Calculated properties

HISS gives the oxygen-vacancy–hydrogen complex near the interface of amorphous-HfO2-capped monolayer WS2 (1.1 Å into the amorphous HfO2 from interface 1) (remark: one site in one model; the defect moves or rebonds away from this site; a lower structure may be missing; the passivant doesn't stay bonded at the defect; includes a wider rearrangement of the stack; not checked against measurements) a passivation ΔE referenced to molecular H2, midgap Fermi level of single-layer WS2, negative if exothermic of -0.93 eV.

DFT (r2SCAN) gives a Ga-site vacancy with H added, near the interface of Si3N4 on the polar faces of Al0.25Ga0.75N (3.2 Å into the Al0.25Ga0.75N from interface 1, the metal face, (0001), of Al0.25Ga0.75N against Si3N4) (remark: one site in one model; not checked against measurements) a defect passivation energy with a reservoir of H2 molecules and a mid-gap Fermi level in Al0.25Ga0.75N (negative for an exothermic reaction) of -2.59 eV.